Simulation summary

Ti3VC2Sb2 [P3m1] by r2SCAN meta-GGA -> mass per unit volume 6.59 g cm⁻³, formation energy ΔEcp relative to the most competing phases 33 meV/atom, cohesive energy per atom 5.54 eV/atom, N(EF) 0.43 per eV per atom
BaSr2Sn3O9 (barium strontium tin oxide) [C2] by TASK -> calculated difference between the minimum direct gap and the fundamental gap with the TASK functional 0.05 eV
monoclinic zirconia (111) surface [P2_1/c] by r2SCAN meta-GGA -> surface energy γ 1.35 J m-2 [experiment: ZrO2 (monoclinic, P21/c): mean surface energy 2.9 J/m² (surface enthalpy, hydrated surface, averaged over facets, calorimetry on nanoparticles)]
CaAg4MgS4 [P-3m1] by r2SCAN meta-GGA -> G 24 GPa, modulus of elasticity 66 GPa
Pt7Sn intermetallic [Fm-3m], (331) surface by r2SCAN meta-GGA -> surface energy γ 1.68 J m-2
B2 NiGa (211) surface [Pm-3m], non-spin-polarized by DFT-LDA -> work function φ 4.94 eV
ordered CdTe0.25S0.75 (102) surface [I-42m] by r2SCAN meta-GGA -> surface energy γ 0.38 J m-2
Cu2HgSiSe3S [Cm] by r2SCAN+rVV10 -> degree of elongation of the equilibrium particle shape 1.02
beta-gallium(II) sulfide [P6_3/mmc], Li_i defect by the study of a defect (r2SCAN+rVV10, against HSE06's band edges) -> defect formation energy E_f (EF at midgap, most favorable chemical potentials) 0.46 eV, interstitial E_f at EF = Eg/2 (elemental chemical potential) -1.20 eV
Hf4S [P2/c] by r2SCAN meta-GGA -> atomic volume 21.1 A^3/atom
Zn2SnSiAs4 [I-4] by r2SCAN+rVV10 -> degree of elongation of the equilibrium particle shape 1.04, particle flatness (Wulff model) 1, Wulff area ratio A_{hkl}/A_total for the dominant form 38 %, mean surface energy of the equilibrium morphology 0.892 J m-2, nanoparticle formation energy (size 5 nm) -0.090 eV/atom, degree of sphericity of the equilibrium crystal habit 0.96
PtC8S4F12 [P2_1/c] by r2SCAN meta-GGA -> ε∞ (r2SCAN) 2.98